Calculated properties

Q: What does HSE06 give for a (110)-oriented Ga2GeTe surface (space group I-42d, tetragonal) (16.8 Å film)?
A: The IP is 4.93 eV.

Task: estimate the r2SCAN result for Rh incorporated on the Ta sublattice (RhTa) in TaBiBa2O6 (space group R-3, rhombohedral) (1 in 4).
Answer: net spin magnetic moment per cell 2 Bohr magnetons and maximum site-projected spin moment 1.089 Bohr magnetons

Q: What does PBEsol give for neutral interstitial C (C_i) in TiHf4CN4 (space group I4/m, tetragonal) (30-atom cell)?
A: The density of states N(E) averaged over approximately E_F ± 0.4 eV is 0.317 states/eV per atom.

Q: What does MACE-MPA-0 (machine-learned potential) give for Sn incorporated on the In sublattice (SnIn) in InAg3 (space group C2/m, monoclinic) (1 in 8)?
A: The substitutional energy is 0.15 eV.

Q: What does PBEsol give for a (11-20)-oriented Zn2Hg2CdSe5 surface (space group R3m, rhombohedral) (8.4 Å film)?
A: The IP is 5.55 eV.

Task: estimate the r²SCAN+rVV10 result for MoTiSe2Te2 (space group P3m1, trigonal).
Answer: a-axis length 3.518 Å and unit-cell edge length c 13.47 Å

Q: What does MS0 give for the (10-10) surface of Bi2SbTe (space group R-3m) (8.0 Å film) (remark: doubtful)?
A: The density of states N(E) averaged over approximately E_F ± 0.2 eV is 0.469 states/eV per atom.

Q: What does r2SCAN give for Si7Ge (space group Cm, monoclinic)?
A: The mean interatomic distance between silicon and its 4 nearest neighbouring atoms is 2.363 Å and the mean interatomic distance between germanium and its 4 nearest neighbouring atoms is 2.388 Å.